Simulation summary

Compound	System	Functional	Remark	Electron affinity [eV]
PtS2Se2Zr	2D sheet, +3% in-plane uniaxial strain perpendicular to the shortest lattice vector, other dimensions fixed	GGA-PBE	doubtful	4.8
BiCl3	2D sheet, -2.4% in-plane biaxial strain	HSE06@PBE	-	3.9
MoS3SeW	2D sheet	GGA-PBEsol	doubtful	4.2
MoS3Se3W2	2D sheet, +1% in-plane biaxial strain	PBE0@PBE	doubtful	3.2
SeTeW	2D sheet	DFT-LDA	doubtful	3.4
SSn	2D sheet, same cell size and shape as SnSe	HSE06@PBE	-	3.3
MoSeTe	2D sheet	r²SCAN	doubtful	4.8
TiSnS4	sheet	HSE03	-	6.3
BrINi	2D sheet, +1% in-plane biaxial strain	GGA-PBEsol	doubtful	4.8
BiInSe2Te	2D sheet, -0.5% in-plane biaxial strain	revPBE+D3	doubtful	4.7
ordered W0.5Mo0.5S2	2D sheet, +6% in-plane uniaxial strain perpendicular to the shortest lattice vector, other dimensions fixed	GGA-PBEsol	-	4.5
Br4CuSb	2D sheet	HSE	-	4.0